Simulation summary

- SrCaAuAl(010) surface (Amm2, orthorhombic), 4.4 Å film: PBEsol electron work function 2.38 eV
- Y2IrNi(010) surface (Amm2, orthorhombic), 11.6 Å film: HSE12 electron work function 3.40 eV